| formula | symmetry | case | method | remark | result |
|---|---|---|---|---|---|
| hafnon (HfSiO4) | - | F–H complex (F_O–H_i), charge -1, spin 1/2, about C1 symmetry, nucleus: O with 1 Si at 1.67 Å and 2 Hf at 2.09 to 2.14 Å, 4.73 Å from the atom with the most spin | r2SCAN on HSE06 geometries | this charge is never the stable one; in a test radical the isotropic part was over 25% off the all-electron value | a_iso(¹⁷O) -9.15 MHz; anisotropic ¹⁷O hyperfine coupling constant b (A∥ = a + 2b) -0.98 MHz |
| wurtzite zinc monoxide | - | potassium atom occupying a zinc lattice site, charge 0, spin 1/2, about Cs symmetry, nucleus: O with 4 Zn at 1.93 to 1.99 Å, 2.85 Å from the atom with the most spin, mean of 2 alike | hybrid DFT (HSE06) | - | a_iso(¹⁷O) -4.35 MHz; anisotropic ¹⁷O hyperfine coupling constant b (A∥ = a + 2b) -7.60 MHz; electric quadrupole interaction constant eQV_zz/h of O-17 -0.47 MHz; η_Q 0.61; N↑ − N↓ in the atom's Voronoi cell 0.041 electrons; integrated s spin density inside the atomic PAW sphere 0.001 electrons |
| corundum (Al2O3) | - | Mo substituting for Al (Mo_Al), charge +2, spin 1/2, about C1 symmetry, nucleus: O with 3 Al at 1.89 to 2.05 Å and 1 Mo at 1.93 Å, 1.93 Å from the atom with the most spin | DD-PBE0 on HSE06 geometries | - | a_iso(¹⁷O) -3.20 MHz; anisotropic ¹⁷O hyperfine coupling constant b (A∥ = a + 2b) -11.3 MHz; electric quadrupole interaction constant eQV_zz/h of O-17 3.13 MHz; N↑ − N↓ in the atom's Voronoi cell 0.068 electrons |
| rutile SnO2 | - | F–Ga complex (F_O–Ga_Sn), charge +1, spin 1/2, about Cs symmetry, nucleus: O with 1 Ga at 1.97 Å and 2 Sn at 2.09 to 2.10 Å, 2.77 Å from the atom with the most spin, mean of 2 alike | hybrid DFT (HSE06) | - | a_iso(¹⁷O) -4.30 MHz; anisotropic ¹⁷O hyperfine coupling constant b (A∥ = a + 2b) -5.43 MHz; electric quadrupole interaction constant eQV_zz/h of O-17 6.59 MHz; η_Q 0.20; N↑ − N↓ in the atom's Voronoi cell 0.028 electrons; integrated s spin density inside the atomic PAW sphere 0.001 electrons |
| m-HfO2 | - | Lu–Lu complex (Lu_Hf–Lu_Hf), charge -1, spin 1/2, about C1 symmetry, nucleus: O with 2 Hf at 2.00 to 2.12 Å and 1 Lu at 2.15 Å, 2.85 Å from the atom with the most spin | DD-PBE0 on HSE06 geometries | this charge is never the stable one | a_iso(¹⁷O) -7.95 MHz; anisotropic ¹⁷O hyperfine coupling constant b (A∥ = a + 2b) -6.64 MHz; electric quadrupole interaction constant eQV_zz/h of O-17 -1.17 MHz; N↑ − N↓ in the atom's Voronoi cell 0.037 electrons |
| c-In2O3 | - | Ga–Zn complex (Ga_In–Zn_In), charge 0, spin 1/2, on the In site with 6 O at a mean 2.18 Å and the In site with 6 O at a mean 2.19 Å, about C1 symmetry, nucleus: O with 1 Ga at 2.12 Å and 2 In at 2.21 to 2.31 Å, with the most spin | hybrid DFT (HSE06) | a lower, rearranged state exists | a_iso(¹⁷O) -48.7 MHz; anisotropic ¹⁷O hyperfine coupling constant b (A∥ = a + 2b) -125 MHz; electric quadrupole interaction constant eQV_zz/h of O-17 -13.3 MHz; η_Q 0.11; N↑ − N↓ in the atom's Voronoi cell 0.845 electrons; integrated s spin density inside the atomic PAW sphere 0.012 electrons |
| ZrSiO4 | I4_1/amd | N substituting for O (N_O), charge +3, spin 1, about C1 symmetry, nucleus: O with 1 N at 1.29 Å, 1 Si at 1.77 Å and 1 Zr at 2.71 Å, 1.29 Å from the atom with the most spin | DD-PBE0 on HSE06 geometries | this charge is never the stable one; a lower, rearranged state exists | a_iso(¹⁷O) -18.0 MHz; anisotropic ¹⁷O hyperfine coupling constant b (A∥ = a + 2b) 13.8 MHz; electric quadrupole interaction constant eQV_zz/h of O-17 -9.81 MHz; N↑ − N↓ in the atom's Voronoi cell 0.301 electrons |
| hexagonal La2O3 | P-3m1 | Zr substituting for La (Zr_La), charge 0, spin 1/2, about Cs symmetry, nucleus: O with 1 Zr at 2.17 Å and 3 La at 2.47 to 2.59 Å, 2.17 Å from the atom with the most spin | PBEsol on HSE06 geometries | this charge is never the stable one | a_iso(¹⁷O) -9.80 MHz; anisotropic ¹⁷O hyperfine coupling constant b (A∥ = a + 2b) -1.22 MHz; electric quadrupole interaction constant eQV_zz/h of O-17 -0.68 MHz; N↑ − N↓ in the atom's Voronoi cell 0.017 electrons |
| beta-Ga2O3 | C2/m | Pt substituting for Ga (Pt_Ga), charge 0, spin 1/2, on the Ga site with 6 O at a mean 2.00 Å, about C1 symmetry, nucleus: O with 3 Ga at 1.84 to 2.01 Å and 1 Pt at 2.29 Å, 2.29 Å from the atom with the most spin | r2SCAN on HSE06 geometries | in a test radical the isotropic part was over 25% off the all-electron value | a_iso(¹⁷O) -105 MHz; anisotropic ¹⁷O hyperfine coupling constant b (A∥ = a + 2b) -22.0 MHz |
| MgO | - | Pd substituting for Mg (Pd_Mg), charge 0, spin 1, about Oh symmetry, nucleus: O with 5 Mg at 2.04 to 2.11 Å and 1 Pd at 2.20 Å, 2.2 Å from the atom with the most spin, mean of 6 alike | PBEsol on HSE06 geometries | - | a_iso(¹⁷O) -29.4 MHz; anisotropic ¹⁷O hyperfine coupling constant b (A∥ = a + 2b) -9.90 MHz; electric quadrupole interaction constant eQV_zz/h of O-17 -2.59 MHz; N↑ − N↓ in the atom's Voronoi cell 0.116 electrons |
| HfZrO4 | Pc | Al on Hf's site next to F on O's site, polar orthorhombic phase, Hf and Zr in alternate (001) planes, charge +1, spin 1/2, on the O site with 2 Hf and 1 Zr at a mean 2.11 Å, about C1 symmetry, nucleus: O with 1 Al at 1.88 Å and 2 Zr at 2.05 to 2.22 Å, 2.65 Å from the atom with the most spin | PBEsol on HSE06 geometries | a lower, rearranged state exists | a_iso(¹⁷O) -4.85 MHz; anisotropic ¹⁷O hyperfine coupling constant b (A∥ = a + 2b) -10.1 MHz; N↑ − N↓ in the atom's Voronoi cell 0.064 electrons |
| bixbyite Y2O3 | - | Ca–vacancy complex (Ca_Y–Vac_O), charge 0, spin 1/2, on the Y site with 6 O at a mean 2.28 Å, about C1 symmetry, nucleus: O with 4 Y at 2.23 to 2.30 Å, 2.23 Å from the atom with the most spin | hybrid DFT (HSE06) | - | a_iso(¹⁷O) -8.08 MHz; anisotropic ¹⁷O hyperfine coupling constant b (A∥ = a + 2b) -1.63 MHz; electric quadrupole interaction constant eQV_zz/h of O-17 -0.80 MHz; η_Q 0.60; N↑ − N↓ in the atom's Voronoi cell 0.010 electrons; integrated s spin density inside the atomic PAW sphere 0.001 electrons |
| monoclinic ZrO2 | P21/c | Cl on O's site next to F on O's site, charge +1, spin 1/2, on the O site with 3 Zr at a mean 2.09 Å and the O site with 3 Zr at a mean 2.09 Å, about C1 symmetry, nucleus: O with 4 Zr at 2.14 to 2.27 Å, 2.17 Å from the atom with the most spin | hybrid DFT (HSE06) | - | a_iso(¹⁷O) 2.69 MHz; anisotropic ¹⁷O hyperfine coupling constant b (A∥ = a + 2b) -3.23 MHz; electric quadrupole interaction constant eQV_zz/h of O-17 -0.80 MHz; η_Q 0.70; N↑ − N↓ in the atom's Voronoi cell 0.036 electrons; local p-channel spin population (PAW-sphere projection) 0.004 electrons |
| alpha-quartz SiO2 | P3_221 | Sn–Na complex (Sn_Si–Na_i), charge 0, spin 1/2, about C1 symmetry, nucleus: O with 1 Si at 1.60 Å, 1 Sn at 2.05 Å and 1 Na at 2.42 Å, 2.05 Å from the atom with the most spin | PBEsol on HSE06 geometries | - | a_iso(¹⁷O) -87.2 MHz; anisotropic ¹⁷O hyperfine coupling constant b (A∥ = a + 2b) -27.0 MHz; electric quadrupole interaction constant eQV_zz/h of O-17 3.92 MHz; N↑ − N↓ in the atom's Voronoi cell 0.171 electrons |
| rutile GeO2 | P42/mnm | Fe on Ge's site, charge +1, spin 3/2, about D2h symmetry, nucleus: O with 1 Fe at 1.84 Å and 2 Ge at 1.90 to 1.97 Å, 1.84 Å from the atom with the most spin, mean of 4 alike | hybrid DFT (HSE06) | - | a_iso(¹⁷O) -5.59 MHz; anisotropic ¹⁷O hyperfine coupling constant b (A∥ = a + 2b) -6.11 MHz; electric quadrupole interaction constant eQV_zz/h of O-17 7.81 MHz; η_Q 0.52; N↑ − N↓ in the atom's Voronoi cell 0.036 electrons; integrated s spin density inside the atomic PAW sphere 0.002 electrons |
| GaP | - | O–S complex (O_P–S_P), charge +1, spin 1/2, about Cs symmetry, nucleus: O with 3 Ga at 2.00 to 2.01 Å, part of the defect, 2.84 Å from the atom with the most spin | PBEsol on HSE06 geometries | this charge is never the stable one | a_iso(¹⁷O) -145 MHz; anisotropic ¹⁷O hyperfine coupling constant b (A∥ = a + 2b) -8.67 MHz; electric quadrupole interaction constant eQV_zz/h of O-17 5.78 MHz; N↑ − N↓ in the atom's Voronoi cell 0.102 electrons |
| rutile TiO2 | - | Cr substituting for Ti (Cr_Ti), charge +1, spin 1/2, about C1 symmetry, nucleus: O with 1 Cr at 1.62 Å and 2 Ti at 2.22 Å, 1.62 Å from the atom with the most spin | r2SCAN on HSE06 geometries | in a test radical the isotropic part was over 25% off the all-electron value | a_iso(¹⁷O) 13.2 MHz; anisotropic ¹⁷O hyperfine coupling constant b (A∥ = a + 2b) 4.03 MHz |
| tetragonal SrTiO3 | I4/mcm | Tc substituting for Ti (Tc_Ti), charge +1, spin 1, about C1 symmetry, nucleus: O with 1 Ti at 1.90 Å, 1 Tc at 2.01 Å and 2 Sr at 2.71 to 2.75 Å, 2.01 Å from the atom with the most spin | hybrid DFT (HSE06) | some of the distortion may be the host's own | a_iso(¹⁷O) 0.74 MHz; anisotropic ¹⁷O hyperfine coupling constant b (A∥ = a + 2b) 2.60 MHz; electric quadrupole interaction constant eQV_zz/h of O-17 -3.02 MHz; η_Q 0.07; N↑ − N↓ in the atom's Voronoi cell 0.071 electrons; local p-channel spin population (PAW-sphere projection) 0.037 electrons |
| AlN | - | O–Ti complex (O_N–Ti_Al), charge 0, spin 1, about Cs symmetry, nucleus: O with 3 Al at 1.86 to 1.89 Å and 1 Ti at 2.16 Å, part of the defect, 2.16 Å from the atom with the most spin | PBEsol on HSE06 geometries | - | a_iso(¹⁷O) 0.71 MHz; anisotropic ¹⁷O hyperfine coupling constant b (A∥ = a + 2b) 2.06 MHz; electric quadrupole interaction constant eQV_zz/h of O-17 1.32 MHz; N↑ − N↓ in the atom's Voronoi cell 0.087 electrons |